First-principles data

formula & symmetry & case & theory & remark & result & measured \\
\hline
ilmenite NiTiO3 & R-3 & - & B3LYP & not the ground state & maximum local spin moment 1.712 μ_B & ordered moment = 2.3 μB (for Ni, neutron diffraction) \\
hexagonal Gd2O3 & P-3m1 & -1.2% biaxial strain in the (10-10) plane & PBEsol+SOC & - & maximum local spin moment 6.735 μ_B; largest orbital moment magnitude on any atom 0.016 μ_B & - \\
Cr$_2$MnO$_6$Sn & R3, rhombohedral & - & TASK & - & maximum local spin moment 4.582 μ_B & - \\
LiO$_6$RuY$_2$ & P2$_1$/c, monoclinic & - & SOGGA & not the ground state & maximum local spin moment 1.908 μ_B & - \\